Simulation summary

GeSb2Se4 (R3m) | vdW-DF-cx (remark: doubtful: the gap is so narrow that the bands may be inverted) | CBM effective mass 0.13 m₀
Y3Ag2AuMg3 (Amm2) | AM05 (remark: doubtful: it includes the strain energy of another functional's geometry) | mixing enthalpy with respect to P-62m YAgMg and P-62m YAuMg 0.116 meV atom⁻¹
gamma-magnesium orthogermanate, neutral magnesium-site vacancy (V_Mg), 28-atom supercell | r²SCAN | mean outward NN displacement Δr around the defect 0.117 angstrom | maximum change in position of a host atom 0.162 angstrom
Na2MgSn (P63/mmc), (10-10) surface, 4.3 Å film | PBEsol | E_vac − E_CBM 2.58 eV